Simulation summary

Cs3(B12H12)Cl (R-3m); DFT-r2SCAN; heat of formation -0.6 eV atom⁻¹
intermetallic CrRh4Ga3 (R-3m, #166); DFT-r2SCAN; heat of formation -0.6 eV atom⁻¹